DFT results

tetragonal Al6As5Sb [#115] / PET-OMAD-S (machine-learned potential) / E_f: -0.4 eV atom⁻¹
cubic TaPtAl [#216], -2.4% axial strain in the [110] direction / DFT-r2SCAN / V/N: 18 Å3/atom